Computed values

TiNbAu (P4/nmm), +1.6% uniaxial strain along [100]
functional: DFT-PBEsol
electronic density of states near the Fermi level (within about 0.2 eV): 0.908 states/eV per atom
E_strained − E_unstrained: 1.569 meV per atom
stress along the uniaxial loading direction (positive for tension): 2.039 GPa

PdAgO₂ (No. 47), +2% biaxial strain in the (001) plane, other dimensions held
functional: DFT-r2SCAN
electronic density of states near the Fermi level (within about 0.2 eV): 0.407 states/eV per atom
Fermi velocity averaged over the Fermi surface: 3.354 10⁵ m/s
E_strained − E_unstrained: 8.855 meV per atom
direction-averaged in-plane stress σip (positive for tension): 4.945 GPa

BaFe2PAs (I4mm), +1.5% uniaxial strain along [100], other dimensions held
functional: WC
electronic density of states near the Fermi level (within about 0.2 eV): 0.583 states/eV per atom

TaNi₂ (No. 191), on the lattice of MoNi2
functional: DFT-HSE06
electronic density of states near the Fermi level (within about 0.2 eV): 0.709 states/eV per atom
spin polarisation of the electronic states near the Fermi level: -16.81 %
maximum local spin moment: 0.300 Bohr magnetons

Sr₂Au₂ZnSi₅ (No. 38), +0.5% uniaxial strain along [100]
functional: r²SCAN+SOC
electronic density of states near the Fermi level (within about 0.2 eV): 0.344 states/eV per atom
E_strained − E_unstrained: 0.088 meV per atom
stress along the uniaxial loading direction (positive for tension): 0.377 GPa

LaYCu₂ (No. 225)
functional: MS-B86bl
electronic density of states near the Fermi level (within about 0.2 eV): 0.713 states/eV per atom

CaAlSi (No. 63)
functional: optB86b-vdW
electronic density of states near the Fermi level (within about 0.2 eV): 0.458 states/eV per atom

Nb₄Mn (No. 87), +3% biaxial strain in the (001) plane
functional: r²SCAN+rVV10
electronic density of states near the Fermi level (within about 0.2 eV): 0.836 states/eV per atom
E_strained − E_unstrained: 23.60 meV per atom
direction-averaged in-plane stress σip (positive for tension): 7.368 GPa